{"formula": "ordered ZnS0.6Se0.4", "sg": "No. 160", "case": "at a pressure of 2 GPa", "xc": "Stillinger-Weber (force field)", "V/N [A^3/atom]": 20.6}
{"formula": "SrCaHf2O6", "sg": "No. 99", "xc": "MACE-MPA-0+D3(BJ) (machine-learned potential)", "V/N [A^3/atom]": 13.9}
{"formula": "K3PCl6", "sg": "No. 225", "xc": "GGA-PBEsol", "V/N [A^3/atom]": 29.3}
{"formula": "ordered Sn0.5Ge0.5", "sg": "No. 186", "xc": "r²SCAN", "V/N [A^3/atom]": 28.7}